r²SCAN+rVV10 gives NaLiPtGa (F-43m) a mass per unit volume of 7.99 g/cm^3, a formation energy ΔE$_{cp}$ relative to the most competing phases of 142 meV atom⁻¹, an atomisation energy per atom of 3.39 eV/atom and a density of states at the Fermi level of 0.36 per eV per atom.
r2SCAN predicts that La3CuGaS7 (P63) has a net spin moment of 0.00 μB/atom.
r2SCAN predicts that H$_{\mathrm{i}}$ in Ni$_3$GeSi$_5$ (Imm2) has a H–host binding energy for a single guest atom of -1.55 eV, a relaxation volume Ω$_{rel}$ of an interstitial hydrogen atom of 7.3 Å³ and a ΔM$_{tot}$ of the cell on adding one H atom of 0.00 μ_B.
HSE06 gives K$_3$Pb$_2$F$_{11}$ (I4/m) a calculated band gap E$_g$ of 5.03 eV.